| Crystal | Case | Functional | Remark | Mean Br-Ni ICOHP (added Br bonded to 2 Al and 1 Ni) [eV] | Mean Br-Ni bond order ICOBI (added Br bonded to 2 Al and 1 Ni) | Mean Br-Al ICOHP (added Br bonded to 2 Al and 1 Ni) [eV] | Mean Br-Al bond order ICOBI (added Br bonded to 2 Al and 1 Ni) |
|---|---|---|---|---|---|---|---|
| Br adsorbed on clean NiAl(110), coverage 8.7 nm⁻² | 0.92 nm² slab cell | r2SCAN+rVV10 | from a provisional projection | -1.12 | 0.20 | -2.69 | 0.37 |